- amorphous InGaZnO4 of low density (5.53 g/cm³), H on metal at an O vacancy holding one H (charge -1; with two electrons trapped on metals): r2SCAN (remark: such values missed their lab check, which had only other elements; a learned potential made the glass; some sites may ionize in a larger cell; some sites aren't minima in HSE06; some sites include a lasting rearrangement of the glass; most sites are probably less stable than at charge +1) size of the quadrupole coupling C_Q of ²H (mean over 24 sites) 0.066 MHz, size of the quadrupole coupling C_Q of ²H (lowest of 24 sites) 0.023 MHz, size of the quadrupole coupling C_Q of ²H (highest of 24 sites) 0.090 MHz, scatter (1σ) of the size of the quadrupole coupling C_Q of ²H (over 24 sites) 0.015 MHz, size of the quadrupole coupling C_Q of ²H (mean over the 5 sites where it's bonded to 1 Ga) 0.073 MHz, size of the quadrupole coupling C_Q of ²H (mean over the 6 sites where it's bonded to 1 Ga and 1 Zn) 0.073 MHz